Computed values

At the HSE level, the In(Ge) defect in Ca5GaGe2 (I4/mcm) (1/8 substitution) (remark: doubtful: it includes the strain energy of another functional's geometry) shows a substitution energy of 0.90 eV.
At the r²SCAN level, a neutral C interstitial in Au2Cu3Zn3 (Pmmm) (32-atom cell) shows a maximum atomic displacement in the host lattice of 0.121 angstrom.